| crystal | symmetry | case | theory | remark | density of states within about 0.2 eV of the Fermi level [states/eV per atom] |
|---|---|---|---|---|---|
| tetragonal gold copper germanide Au5Cu4Ge (101) surface | P4/mmm, tetragonal | 9.2 Å film | vdW-DF | doubtful | 0.289 |
| tetragonal intermetallic Zr4PtGa (100) surface | I422, tetragonal | 10.0 Å film | r²SCAN | - | 1.147 |
| cubic intermetallic TiRuRhZn (110) surface | F-43m, cubic | 10.6 Å film | GGA-PBEsol | - | 0.568 |
| orthorhombic barium copper oxide Ba2Cu3O5 (100) surface | Cmmm, orthorhombic | 7.9 Å film | HSE06 | - | 0.436 |